Computed values

r2SCAN+rVV10//rev-vdW-DF2 gives RhCl3(ads) → RhCl2(ads) + Cl(ads) on Rh(111) at a Si precoverage of 9.9 nm⁻² (1.01 nm² cell) (remark: the same calculation in rev-vdW-DF2 missed its lab check on clean surfaces' barriers; the slab's lower magnetic state isn't used; the clean surface's value is doubtful) an energy of the transition state less that on the clean surface, both relative to the gas of -1.89 eV.

RPBE//rev-vdW-DF2 gives the reaction CH3OH* → CH3* + OH* on Ir(211) precovered with 1.6 (MeCp) per nm² (A = 1.82 nm²) (remark: a lower path, on which other bonds change too, may exist; the clean surface's cell may differ in width) an energy of the transition state less that on the clean surface, both relative to the gas of 0.16 eV.

RPBE//rev-vdW-DF2 gives the reaction Ru(dmpd)2* → Ru(dmpd)* + dmpd* on Ru(0001) precovered with 7.5 O per nm² (1.59 nm² cell, dmpd: 2,4-dimethylpentadienyl) (remark: the barrier may be far too high, as the path may not begin at the reactant's lowest pose; the clean surface's value is doubtful; DFT didn't follow the whole path; the saddle is mainly another motion than the bond's breaking; it binds differently on the clean surface) an energy of the transition state less that on the clean surface, both relative to the gas of 1.46 eV.

r2SCAN+rVV10//rev-vdW-DF2 predicts that the reaction CH3OH* → CH2OH* + H* on Mo(110) with 1.1 toluene per nm² preadsorbed (A = 1.75 nm²) (remark: the same calculation in rev-vdW-DF2 missed its lab check on clean surfaces' barriers; the clean surface's cell may differ in width) has an energy of the transition state less that on the clean surface, both relative to the gas of 0.10 eV.